First-principles data

At the r2SCAN ΔSCF on r2SCAN+rVV10 geometries level, an Al atom (in C4H10AlO; bonded to O and C, and to 2 O of the surface) of the adsorbed product of the step O-H* + AlMe2(OiPr) → O-AlMe(OiPr)* + CH4 on (0001)-oriented α-Al2O3 with its surface hydroxylated to 15.3 bridging OH per nm² (coverage 0.73 per nm²) (remark: its lab check passed, but had no case like this; the product may have lower forms) shows an Al 2p3/2 core-level shift with respect to the substrate line of -0.11 eV, an Al 2p3/2 CLS in the initial-state approximation, relative to the substrate peak of -0.37 eV and a final-state (screening) contribution to the Al 2p3/2 binding energy shift from the substrate line of 0.26 eV. At the DD-PBE0 on HSE06 geometries level, the complex formed by a substitutional C dopant and C in an interstitial position in diamond cubic Si (charge 0, spin 1, about D2d symmetry) (remark: such values missed their lab check; not corrected for spin contamination) shows a spin-spin dipolar zero-field splitting parameter D of -383 MHz and a magnitude of the zero-field splitting parameter E (spin-spin contribution only) of 0.00 MHz.